Computed values

PBEsol gives Au₂RbCs₃Sb₂ (space group Pm) a v_t (polycrystal) of 0.952 km s⁻¹ and a θ_D from elastic constants of 93.52 K.
PBEsol predicts that Na2AgScCl6 (space group R-3) has a v_t (polycrystal) of 1.772 km s⁻¹ and a θ_D from elastic constants of 206.7 K.
PBEsol predicts that Cs3Ga3SbAs2H3 (space group R3) has a v_t (polycrystal) of 2.013 km s⁻¹ and a θ_D from elastic constants of 227.5 K.
r²SCAN gives Pb₂HfGeO₈ (space group Cmm2) a v_t (polycrystal) of 3.070 km s⁻¹ and a θ_D from elastic constants of 441.7 K.